crystal & system & theory & E$_v$ of the slab's upper half relative to E$_{vac}$ [eV] & conduction band minimum of the slab's upper half relative to vacuum [eV] \\
\hline
Si(111), with one OH on each top Si atom & cell area 1.15 nm² & HSE06//r2SCAN+rVV10 & -4.70 & -3.17 \\